First-principles data

RbCs2As (space group Fm-3m) | DFT (PBEsol) (remark: doubtful) | total (electronic + ionic) dielectric constant 25.7
Sn3HfO8 (space group Immm) | DFT (PBEsol) | volume 12.3 Å³/atom